According to rev-vdW-DF2, the band of the bend of OH bonded to La (one mode per cell) at the reacting site before the step La-O-H* + Hf(NMe2)4 → La-O-Hf(NMe2)3* + HNMe2 (earlier: LaCp3 binds at O-H and loses Cp as CpH, then H2O replaces the grafted group's Cp with OH, releasing CpH (twice)) on α-cristobalite SiO2(101) with 4.9 single silanols per nm² (1.6 nm² cell) (remark: not checked against measurements; other bonds also changed, which the equation doesn't show; less sure, as it couples to atoms that were held) has a surface-normal component of the infrared intensity per cell of 7.2 km/mol.
According to RPBE on r2SCAN geometries, sodium replacing tantalum in tantalum nitride (P-62m, No. 189) (the lowest of the inequivalent sites) (remark: not checked against measurements; may not be converged with the cell's size) has a dissolution energy of Na with elemental bulk Na and Ta as reference states of 1.89 eV.
At the r2SCAN on HSE06 geometries level, titanium replacing hafnium complexed with nitrogen replacing oxygen in hafnon (hafnium silicate) (charge 0, spin 1/2, about Cs symmetry, nucleus: N with 1 Si at 1.73 Å, 1 Ti at 2.06 Å and 1 Hf at 2.31 Å, part of the defect and with the most spin) (remark: in a test radical the isotropic part was over 25% off the all-electron value) shows an isotropic part of the nitrogen-14 hyperfine tensor of 50.7 MHz and a nitrogen-14 anisotropic hyperfine parameter (A∥ − a)/2 of 38.4 MHz.
At the HSE06 hybrid DFT level, NO at an selenium site in freestanding monolayer 2H-MoSe2 (remark: the same atoms are lower as another defect; a charge is only barely stable; such values missed their lab check) shows a (0/+1) charge transition level above the VBM of 0.14 eV, a (0/+1) charge transition level below the CBM of 1.84 eV and a defect level ε(+1/0) with respect to the vacuum level of -5.58 eV.
At the rev-vdW-DF2 level, an ordered monolayer of the phosphonic acid C4H11O3P (R-PO(OH)2 → RPO3H* + H*, R = butyl, H* on a surface anion) on bare Ga2O3(010) in its β phase (remark: this kind of calculation missed its lab check; at one density or more, protons moved, so the layer isn't quite the equation's product; at one density or more, includes a rearrangement of the surface) shows an optimal packing density among 1.46, 2.91 and 4.37 (lowest energy per molecule) of 1.46 molecules/nm².
At the r2SCAN+rVV10 level, a polar o-phase (Pca21) Hf0.5Zr0.5O2 (111) layer between two grounded Ir (111) contacts (6 cation planes thick, ordered alloy, fcc Ir strained to fit the film, abrupt single-domain model, polarization counted from cubic fluorite, with 1/2 F added for each outermost cation at its top interface, polarized away from the top interface, at the interface that the polarization points toward) (remark: not checked against measurements) shows a number of contacts per unit area between film O and electrode Ir atoms of 6.6 per nm², a minimum distance between O in the film and Ir in the electrode of 2.03 Å, an average length of interfacial contacts between O atoms of the film and Ir atoms of the electrode of 2.09 Å, a number of contacts per unit area between film Zr and electrode Ir atoms of 15.5 per nm², a minimum distance between Zr in the film and Ir in the electrode of 2.89 Å and an average length of interfacial contacts between Zr atoms of the film and Ir atoms of the electrode of 3.32 Å.
At the HSE06 hybrid DFT level, an interstitial manganese atom in hexagonal lanthanum oxide (with the pure elements as reservoirs) (remark: a lower state may be missing; a hybrid suits this metal reservoir poorly; not checked against measurements) shows a ΔEf(q = -1) with the Fermi energy at the VBM of 9.08 eV, a ΔEf(q = -3) with the Fermi energy at the VBM of 18.64 eV and a ΔEf(q = -5) with the Fermi energy at the VBM of 28.40 eV.
According to LAK on r2SCAN geometries, an O atom (bonded to 3 Ga; 2.94 Å from the defect) at interstitial H (charge +1; as a hydroxyl; nearest metals Ga at 2.4 Å, Ga at 2.4 Å, Zn at 2.4 Å, Ga at 2.8 Å and Zn at 3.1 Å) in a-In–Ga–Zn–O with cation ratio In:Ga:Zn = 1:4:1 (remark: such values missed their lab check; a learned potential made the glass) has a NQCC C_Q for ¹⁷O of 4.41 MHz.
According to RPBE//rev-vdW-DF2, the reaction CH3CHNH* → CH3CNH* + H* on Pt(111) has a forward activation barrier from the adsorbed reactant of 0.59 eV and an apparent activation energy relative to the gas-phase reactant of 0.26 eV.
At the HSE06 hybrid DFT level, germanium replacing aluminum complexed with gallium replacing aluminum in alpha-alumina (charge 0, spin 1/2, about C3 symmetry, nucleus: Al with 6 O at 1.84 to 1.98 Å, 2.85 Å from the atom with the most spin, mean of 3 alike) (remark: this charge is never the stable one; the isotropic part lacks core polarization) shows an isotropic hyperfine parameter a for ²⁷Al of -4.27 MHz and a ²⁷Al anisotropic hyperfine constant b (A∥ = a + 2b) of 0.46 MHz.
According to B3LYP-D4/C-PCM with no outer waters, [Co(C6H4O7)(H2O)3]⁻ dissolved in water (octahedral, singlet, ligand bound by 1 alcohol O and 2 carboxyl O; ligand, in any protonation state: citrate) has a Co–O_alcohol distance to the ligand of 1.813 Å, a Co–O(carboxy) bond length, shortest of 1.864 Å, a maximum Co–O(carboxyl) bond distance of 1.892 Å, a shortest Co–OH2 bond length of 1.970 Å and a maximum Co–O(water) bond length of 2.002 Å.
At the harmonic transition-state theory on rev-vdW-DF2 level, H transfer from adsorbed SiHI3 to the Ni/Si-terminated NiSi(010) surface (unit cell with b < a < c) to give SiI3* and H* (remark: this method missed its lab check on barriers; an adsorbate has partly split; no saddle was found on the path; a reactant or product has no intact minimum) shows a log10 of the reverse rate constant in s⁻¹ at 300 °C, per site at unit coverages of 9.7.